DFT results

formula & space group & case & theory & result & lab value \\
\hline
AlVO$_{4}$ & #216 & Cd-for-Al substitution, 1/8 substitution & HISS & calculated maximum bandgap in the neighbourhood of the Fermi energy 4.282 eV; total magnetization of the cell 1 μ_B; largest on-site spin moment 0.432 μ_B & - \\
CaTa2O6 & C2/m & neutral O interstitial, 36-atom cell & revPBE0 & calculated maximum bandgap in the neighbourhood of the Fermi energy 6.055 eV; calculated energy gap between occupied and unoccupied states 6.055 eV & undoped CaTa2O6 (phase not stated): band gap = 4.0 eV \\